r²SCAN on r²SCAN+rVV10 geometries gives the reaction Si-Si + HCl → Si-Cl + H-Si of one molecule with one Si-Si bond in a-SiO_x with x = 1.5 (simulation cell: Si₄₄O₆₆) (attack on Si bonded to 3 O and 1 Si at one representative 2.37 Å bond, displacing Si bonded to 2 O and 2 Si at 99°, 109° and 117° to the breaking bond) (remark: barely checked against measurements; the glass is a bond-switching model; other bonds change too; probably about 0.2 eV too low, to judge by coupled cluster on molecules) a ΔE‡ (relative to the separated gas molecule and glass) of 2.18 eV and an Ea (from the molecule's lowest state next to the bond) of 1.07 eV.
harmonic transition-state theory on optB88-vdW//rev-vdW-DF2 predicts that the reaction (CH3)3CNH2* + O* → CH3C(CH2)(CH3)NH2* + OH* on Ru(0001) precovered with 9.8 O per nm² (1.02 nm² cell) (remark: the same calculation in rev-vdW-DF2 missed its lab check on clean surfaces' barriers; may be too fast, as any rise to the separated fragments isn't counted) has a log10 of the forward reaction rate per site in s⁻¹ at unit coverages and 200 °C of -5.4, a log10 of the forward reaction rate per site in s⁻¹ at unit coverages and 300 °C of -2.4 and a log10 of the forward reaction rate per site in s⁻¹ at unit coverages and 400 °C of -0.2.
r²SCAN+rVV10 gives a free-standing (100) film of 5 cation layers cut from antipolar orthorhombic (Pbca) ZrO2 (indexed on a 10.1 × 5.3 × 5.1 Å cell, bare) (remark: not checked against measurements; it may have no barrier to the lower form; only metastable) an excess energy over the most stable geometry identified for the same slab of 145 meV per cation.
HSE06 ΔSCF on r²SCAN+rVV10 geometries predicts that a Si atom (in SiH3; bonded to 3 H, and to C of the surface) of reacted SiH4 (split into SiH3 (on C) and H (on Si)) on bare 4H-SiC(112̄0) (surface concentration Γ = 0.93 nm⁻²) (remark: not checked against measurements; other products may be lower) has a Si 2p3/2 binding energy shift relative to Si bonded to 4 H in gas-phase SiH₄ of -0.51 eV.